Calculations on the transition state for Cl penetration into the Cu(111) surface (2.0 Cl/nm², most stable surface site ↔ most stable subsurface site at 2.15–4.3 Å depth) with rev-vdW-DF2 (remark: a whole plane shifted sideways, so it may depend on the slab's size; the saddle leads to a state with a displaced host atom) yield a vibrational wavenumber of Cl in the frozen host (lower of two modes normal to the path) of 186 cm-1 and a higher of the two Cl vibrational frequencies perpendicular to the path (host atoms fixed) of 214 cm-1.

With rev-vdW-DF2, we obtain for an interstitial Cl atom beneath the Rh(110) surface (areal chlorine concentration 1.6 nm⁻², lowest-energy configuration with the atom 2.15–4.3 Å below the surface) (remark: metastable, as a structure with a displaced host atom lies over 1 eV lower) a Cl vib. freq. (fixed host, min. of 3 modes) of 374 cm-1, a frequency ν of the second stiffest of the three localized Cl modes with the host held fixed of 409 cm-1 and a highest of the three Cl normal-mode frequencies in a rigid host of 416 cm-1.

Calculations on subsurface interstitial Cl in the TiN(100) slab (areal chlorine concentration 1.4 nm⁻², lowest-energy configuration with the atom 2.15–4.3 Å below the surface) with rev-vdW-DF2 yield a Cl vib. freq. (fixed host, min. of 3 modes) of 393 cm-1, a frequency ν of the second stiffest of the three localized Cl modes with the host held fixed of 397 cm-1 and a highest of the three Cl normal-mode frequencies in a rigid host of 547 cm-1.

Calculations on interstitial chlorine just below the silicon-terminated (011) surface of IrSi (a, b, c labelled so that b < a < c, 1.3 Cl atoms per square nanometre, most stable site no deeper than 2.15 Å) with rev-vdW-DF2 (remark: a host atom moved far off its site; metastable, as a structure with a displaced host atom lies over 1 eV lower) yield a Cl vib. freq. (fixed host, min. of 3 modes) of 241 cm-1, a frequency ν of the second stiffest of the three localized Cl modes with the host held fixed of 304 cm-1 and a highest of the three Cl normal-mode frequencies in a rigid host of 327 cm-1.